Task: estimate the PBE result for BeCd2ZnSe4 [Pm] (-0.75% biaxial strain in the (100) plane).
Answer: hole eff. mass (directional harmonic avg.) 0.282 mₑ, strain energy E_s 0.915 meV atom⁻¹ and mean in-plane stress σ_∥ (positive = tensile) -0.711 GPa

Task: estimate the optB88-vdW result for RuAl2 [I4/mmm] (remark: without LO-TO splitting).
Answer: highest Γ-point phonon frequency 441 cm⁻¹